Crystal, Space group, Method, V/N [Å3/atom]
NaBC, P6̄m2, r2SCAN meta-GGA, 9.5